r²SCAN run on (001) Au6CuIn2 surface (space group P42/mnm), d_slab = 8.0 Å (remark: doubtful) finished: density of states within about 0.2 eV of the Fermi energy = 0.409 states/eV per atom
GW (G0W0@r2SCAN) run on PbCl2-type CaF2, calcium-site zinc, substituted fraction x = 1/8 finished: calculated width of the largest electronic gap close to E_F = 10.19 eV, calculated electronic gap between occupied and empty levels = 10.19 eV; vs lab value: undoped CaF2 (Fm-3m): band gap = 12.0 eV (approximate value)
r²SCAN run on Sc15TaPt4Pd8Zn4 (space group R3m) finished: unit-cell edge length a = 9.295 Å, c-axis length = 23.02 Å
HSE run on (100) ordered Mg0.4Hg0.2Zn0.4Te surface (space group Imm2), d_slab = 8.9 Å finished: electron affinity χ = 3.38 eV
r²SCAN run on Ge5Si9C2 (space group Pm), Sn substituting for Si (site 4 of 9), 1 in 18 finished: ΔE_sub = 0.97 eV
r²SCAN run on (101) La3Ti2N6 surface (space group I4/mmm), d_slab = 7.7 Å finished: density of states within about 0.2 eV of the Fermi energy = 0.261 states/eV per atom
SCAN run on MgY2F8 (space group C2/m), (001) surface, 12.9 Å film (remark: doubtful: it includes the strain energy of another functional's geometry) finished: surface energy σ = 0.84 J m-2
GGA-PBEsol run on Ni2In2Bi (space group P3m1), bismuth-site lead, substituted fraction x = 1/6 finished: density of states within about 0.4 eV of the Fermi energy = 0.489 states/eV per atom
SCAN0 run on CuP2O4H4 (space group P21/c), phosphorus-site silicon, 25% Si substitution finished: calculated electronic gap between occupied and empty levels = 2.283 eV, net spin magnetic moment per cell = 1 μB, maximum local spin moment = 0.814 μB
HSE run on La3LuO6 (space group Pm), S substituting for O (site 1 of 6), 1 in 18 (remark: doubtful: two programs disagree under PBEsol) finished: ΔE_sub = 2.32 eV
MVS run on kotoite-type Mn3B2O6 (remark: not the ground state) finished: maximum local spin moment = 4.598 μB
vdW-DF-cx run on MnIr3 (space group Pm-3m) finished: density of states within about 0.2 eV of the Fermi energy = 0.953 states/eV per atom, Fermi-surface average of v_F = 4.232 10⁵ m/s, spin polarisation in the vicinity of the Fermi level = 49.77 %, maximum local spin moment = 2.501 μB